a Si vacancy near the pseudomorphic Si₀.₅Ge₀.₅/Si(001) interface (2.0 Å into Si from interface 1, 4-fold Si-coordinated site) was studied in HSE06 (remark: one site in one model; a metastable level; a nearby site is lower; a lower state of another sort isn't counted; this method missed its lab check), where its Fermi energy relative to the Si VBM at which charge states -1 and -2 are equally stable equals 0.71 eV and its distance of the (-1/-2) trap level below E_C of Si equals 0.42 eV.

Within r2SCAN, a regular Si-Si bond with added N near the interface of nitrided SiO2 on Si(001) (at a depth of 1.2 Å in the Si from interface 1) (remark: one site in one model; the same calculation in HSE06 missed its lab check) is found to have a Fermi energy relative to the Si VBM at which charge states 0 and -1 are equally stable of 0.19 eV.